Simulation summary

## amorphous InGaZnO4, In atom (bonded to 6 O; 2.63 Å from the defect) at interstitial H (charge +1; as a hydroxyl; nearest metals Zn at 2.5 Å, Zn at 2.5 Å, In at 2.6 Å, In at 2.8 Å and In at 3.1 Å)
r²SCAN results
remark: not checked against measurements; a learned potential made the glass; includes a lasting rearrangement of the glass; without the cell's charged background, about 0.2 eV higher per unit of positive charge; with the core hole its sign may differ
initial-state In 1s binding-energy shift (relative to its element's mean in the defect-free film): 0.29 eV
initial-state In 1s binding-energy shift (relative to the same atom without the defect): 0.38 eV